Formula	Symmetry	System	Method	Result	experiment
lanthanum orthophosphate (LaPO$_{4}$)	I4$_{1}$/a	-	DFT-r2SCAN	D$_{calc}$ 5.231 g/cc; average distance from each atom to its closest neighbor 1.709 Å; cell parameter a 4.995 Å; lattice constant c 11.90 Å; ⟨d⟩ from the P site to its 4 NNs 1.545 Å	LaPO4 (monazite, P21/c): density 5.08 g/cm³ (calculated from cell)
GeSiC$_{2}$	P$\bar{4}$m2	+1.2% biaxial strain in the (001) plane	DFT-PBEsol	calculated minimum vertical band gap 1.709 eV	-
bismuth antimonate (BiSbO$_{4}$)	I4$_{1}$/a	-	DFT-r2SCAN	hole effective mass (harmonic mean over directions) 1.426 m_0	-
KRb2TlCl6	R-3	-	DFT-PBEsol	ΔE$_{f}$ -1.5 eV per atom	-
Ge$_{9}$C	R3m	-1.6% uniaxial strain along [0001]	DFT-HSE06	average DOS within approximately ±0.2 eV of the Fermi level 0.053 states/eV per atom; total energy per atom referenced to zero strain 3.010 meV/atom; uniaxial stress σ (positive in tension) -2.916 GPa	-
TaLaSr$_{2}$O$_{6}$	C2/m	-	DFT-r2SCAN	mean bond length at the Sr site for 5-fold coordination 2.566 Å	-
Ni$_{5}$Mn	P2/m	-	PBEsol+SOC	magnetic moment 1.0 μB per atom	-
SnCu$_{2}$MgOSe$_{3}$	Cm	-	MACE-MPA-0 (machine-learned potential)	Hill-averaged shear modulus G$_{H}$ 18.46 GPa; aggregate Young's modulus Y (VRH) 49.54 GPa; polycrystalline Poisson's ratio ν (Hill average) 0.342; polycrystalline P-wave velocity 3.874 km/s; transverse sound velocity v$_{t}$ of the polycrystalline aggregate 1.900 km/s; elastic Debye temperature θ$_{D}$ 229.4 K	-